At the r2SCAN+rVV10 level, the In$_{2}$CuBa$_{8}$ (100) surface (No. 12) shows a work function Φ of 2.33 eV.
At the r2SCAN+rVV10 level, Cu$_{3}$PTe$_{4}$ (No. 31) shows a calculated density of 6.05 g/cm^3, an E$_{compound}$ − E$_{competing}$ phases of 61 meV per atom and a cohesive energy of 3.26 eV per atom.
At the r²SCAN level, Zr3AlN (Cmcm) shows a magnetic moment of 0.00 μ_B/atom.
According to r²SCAN, the Cr$_{2}$CeSi$_{2}$C (113) surface (No. 123) has a γ$_{surf}$ of 1.68 J m⁻².
At the r²SCAN level, YMn4Ga4Al4 (I4/mmm) shows a formation energy per atom of -0.33 eV per atom.
At the DD-RSH-CAM with spin-orbit coupling level, SnHfO$_{4}$ (No. 65) shows a theoretical E$_{g}$ of 5.46 eV.
At the r²SCAN level, the Fe$_{2}$Mo Laves phase (11$\bar{2}$1) surface (No. 194) shows a γ$_{surf}$ of 2.74 J m⁻².
At the the Bethe-Salpeter equation (on r2SCAN's bands) level, SnBi$_{2}$O$_{5}$ (No. 62) shows a BSE binding energy of the lowest singlet exciton of 0.302 eV and an E(first non-dark singlet) − E(S$_{1}$) of 0.000 meV.